| formula | space group | functional | remark | top zone-centre optical mode [cm⁻¹] |
|---|---|---|---|---|
| Ca$_5$In$_2$Sb$_6$ | Pbam | DFT-r2SCAN | without LO-TO splitting | 215 |
| Na2PdTe2 | Cmc21 | DFT-r2SCAN | without LO-TO splitting | 196 |
| In$_2$AlF$_9$ | P321 | DFT-r2SCAN | without LO-TO splitting | 687 |
| NaSi$_2$P$_3$ | Cmc2$_1$ | r2SCAN+rVV10 | without LO-TO splitting | 507 |
| KAuS | Cmcm | DFT-HSE06 | without LO-TO splitting | 345 |
| CsBi$_2$CuS$_4$ | Cmc2$_1$ | r2SCAN+rVV10 | without LO-TO splitting | 307 |
| SbBO3 | P21 | r2SCAN+rVV10 | without LO-TO splitting | 1380 |
| GaAlSb2 | P-4m2 | DFT-HSE06 | without LO-TO splitting | 333 |